| crystal | symmetry | system | method | remark | result |
|---|---|---|---|---|---|
| hexagonal ZnO (P63mc) in which Hf substitutes for 2.08% of the Zn (dopant concentration 8.8×10²⁰ cm⁻³) | - | neutral dopants arranged periodically, fixed undoped r2SCAN cell, without spin-orbit interaction | TASK on r2SCAN geometries | not checked against measurements | shift of the valence band edge on doping (aligned at the host's cores) -0.007 eV; spectral weight kept by the valence band edge 87 %; share of the valence band edge on Hf 0.1 %; shift of the conduction band edge on doping (aligned at the host's cores) -0.102 eV; spectral weight kept by the conduction band edge 99 %; share of the conduction band edge on Hf 1.1 % |
| Zr₂Si | I4/mcm, no. 140 | - | r2SCAN + Boltzmann transport with electron-phonon scattering | this method missed its lab check on Hall coefficients for a constant mean free path; so anisotropic that a polycrystal's value can lie far from the mean | ordinary weak-field Hall coefficient at 295 K (negative if electron-like) (field along a) 1.71 ×10⁻¹⁰ m³/C; ordinary weak-field Hall coefficient at 295 K (negative if electron-like) (field along c) 16.6 ×10⁻¹⁰ m³/C; ordinary weak-field Hall coefficient at 295 K (negative if electron-like) (averaged over directions) 6.68 ×10⁻¹⁰ m³/C; phonon-limited Hall mobility at 295 K (from the means over directions) 33 cm²/(V s) |
| GaAs | F4̄3m, no. 216 | H_i at the As-terminated core of the 90° Shockley partial, Burgers vector 1/6⟨112⟩, line along ⟨110⟩, glide plane (111), core structure: glide set, with the double-period reconstruction, one defect per 16.0 Å of line | HSE06 on r2SCAN geometries | the same calculation in r2SCAN missed its lab check in Si; includes the potential of a charged line, which depends on the cell | binding energy to the dislocation (positive if they attract, Fermi level at mid-gap, charge -1 at the core and +1 in the bulk) 1.26 eV; binding energy to the dislocation (positive if they attract, charge -1) 1.73 eV |
| bulk InAs (F-43m) in which 3.7% of the arsenic sites are occupied by sulfur (impurity density 6.6×10²⁰ cm⁻³) | - | neutral dopant repeated periodically, cell clamped at the dopant-free r2SCAN+rVV10 lattice, SO coupling ignored | LAK on r2SCAN geometries | the same calculation in HSE06 missed its lab check; the Fermi level is uncertain; the sampled k-points may miss some valleys | Fermi level above the valence band edge 1.772 eV; rise of the absorption edge 1.303 eV |